First-principles data

With rev-vdW-DF2, we obtain for the band of the O-H stretch of OH bonded to Si (2 modes per cell) at the reacting site before the step O-H* + O-Ru(C5H5)* → (O)2Ru* + CpH (earlier: RuCp2 binds at O-H and loses Cp as CpH) on amorphous SiO₂ slab bearing 4.1 OH per square nanometer of surface (1.5 nm² cell) (remark: one small patch, and a learned potential made the glass) an average bond length for the stretching mode of 0.971 Å.